According to DFT-r2SCAN, TiNb2Mo5 (I4/mmm) (remark: doubtful) has a ΔE_mix vs. Im-3m Ti3Mo5 and Im-3m Nb3Mo5 of -6.211 meV atom⁻¹.
According to DFT (LDA), Ti2NbMo5 intermetallic (I4/mmm) (remark: doubtful: it includes the strain energy of another functional's geometry) has a ΔE_mix vs. Im-3m Ti3Mo5 and Im-3m Nb3Mo5 of -4.980 meV atom⁻¹.